First-principles data

compound & space group & method & remark & result & experiment \\
\hline
Ag2Hg2SiSe3S2 & C2, no. 5 & r2SCAN meta-GGA & - & theoretical band gap 0.64 eV & - \\
KSrCa3Co8GaGe7 & I4mm & r2SCAN+rVV10 & the magnetic order is undecided & largest atomic moment 0.65 μB; magnetisation 0.00 T; size of the spin polarisation at Fermi level 0.00 %; lead of parallel spins over the best other order -2 meV per magnetic atom & - \\
LiAg7Hg3Sn4TcTe8Se8 & P1 & r2SCAN+rVV10 & - & bulk modulus 35 GPa & - \\
ThOTe & P4/nmm, no. 129 & r2SCAN+rVV10 & - & density 9.58 g/cm³; cohesive energy 6.84 eV/atom & density 9.72 g/cm³ (PbFCl type, X-ray density, X-ray diffraction) \\
Zn2GaO2N & Cmc21 & r2SCAN meta-GGA & - & depth of the self-trapped hole's level 0.45 eV; hole self-trapping energy 0.08 eV & - \\
Na2AgAs & Cmcm, no. 63 & r2SCAN+rVV10 & - & density 4.26 g/cm³; energy above competing phases -50 meV/atom; cohesive energy 2.57 eV/atom & - \\
low-temperature phase MnBi(11-22) slab & - & r2SCAN meta-GGA & - & work function 4.19 eV & - \\
Mn2Os3Si(010) slab & Immm, no. 71 & r2SCAN meta-GGA & - & work function 4.94 eV & - \\